β-Si₃N₄, arsenic at the silicon position, M_tot = 0 μ_B at q = -1, M_tot = 1 μ_B at q = -2 by HSE06 (remark: it has rearranged away from the named sites; one charge is never the lowest (negative U); such values missed their lab check) -> emission FWHM at 0 K for hole capture in charge state -2 0.59 eV
alpha-GaN, nitrogen vacancy, M_tot = 0 μ_B at q = +3, M_tot = 1 μ_B at q = +2 by HISS (remark: one charge is never the lowest (negative U); such values missed their lab check) -> full width at half maximum of the emission band at 0 K for electron capture at charge +3 0.42 eV
4H-SiC, complex of a carbon vacancy and titanium at the silicon position, C_h–Si_k site pair, total magnetization 0 μ_B (q = 0) and 1 μ_B (q = -1) by HSE06 (remark: the spin is unsure; a lower electronic state was found; such values missed their lab check) -> full width at half maximum of the emission band at 0 K for electron capture at charge 0 0.39 eV, emission FWHM at 0 K for hole capture in charge state -1 0.38 eV
m-HfO₂, bismuth at the hafnium position, M_tot = 0 μ_B at q = +1, M_tot = 1 μ_B at q = 0 by HISS (remark: one charge is never the lowest (negative U); the host also self-traps holes; such values missed their lab check) -> emission FWHM at 0 K for hole capture in charge state 0 0.60 eV